Formula & Symmetry & Case & Method & Energy of substitution [eV] \\
\hline
bismuth niobate & P$\bar{1}$, No. 2 & substitutional Sc on the Nb site (site 1 of 2), 1 in 4 & hybrid DFT (HSE06) & 1.79 \\